{"formula": "trigonal Fe3SrBa2O9", "sg": "P-3m1, no. 164", "xc": "r2SCAN", "remark": "doubtful: the cell's symmetry or starting geometry may have kept it from a lower structure", "shortest distance from Fe to its first shell of neighbours [Å]": 1.945, "longest distance from Fe to its first shell of neighbours [Å]": 1.957}
{"formula": "monoclinic Ni4Pd4Fe", "sg": "C2/m, no. 12", "xc": "PBEsol", "shortest distance from Fe to its first shell of neighbours [Å]": 2.577, "longest distance from Fe to its first shell of neighbours [Å]": 2.679}
{"formula": "monoclinic AuFeSb4", "sg": "P2/m, no. 10", "xc": "r2SCAN", "shortest distance from Fe to its first shell of neighbours [Å]": 2.449, "longest distance from Fe to its first shell of neighbours [Å]": 2.557}
{"formula": "monoclinic Ni8Fe2Mn", "sg": "C2/m, no. 12", "xc": "PBEsol", "shortest distance from Fe to its first shell of neighbours [Å]": 2.433, "longest distance from Fe to its first shell of neighbours [Å]": 2.545}
{"formula": "Fe3Ni7", "sg": "C2/m", "xc": "r2SCAN", "shortest distance from Fe to its first shell of neighbours [Å]": 2.451, "longest distance from Fe to its first shell of neighbours [Å]": 2.613}